DFT results

With HSE06 ΔSCF on r2SCAN geometries, we obtain for a complex of a Si-on-As substitution and a Cu-on-Ga substitution (Si_As–Cu_Ga) in cubic gallium(III) arsenide (charge -1, atom: As with 1 Cu at 2.35 Å and 3 Ga at 2.43 to 2.46 Å, 2.4 Å from the defect) (remark: such values missed their lab check; one k-point can split like atoms by about 0.3 eV) a change in arsenic 3d binding energy from its perfect-crystal value of -0.62 eV.
Calculations on an As atom (bonded to 1 Al at 2.42 Å and 3 Ga at 2.45 to 2.49 Å; 4.1 Å from the defect's centre; 4.9 Å into the Al0.25Ga0.75As from the interface) at Ga on As's site (charge -2; 5.0 Å into the Al0.25Ga0.75As from the interface) in a stack of epitaxial Al₀.₂₅Ga₀.₇₅As constrained to the in-plane lattice of its GaAs(001) substrate with r2SCAN ΔSCF on HSE06 geometries (remark: atoms' shifts narrowly missed their lab check; one small model of the interface; the alloy is an ordered stand-in) yield an As 3d core-level shift (CLS) referenced to the same atom in the defect-free cell of -0.60 eV.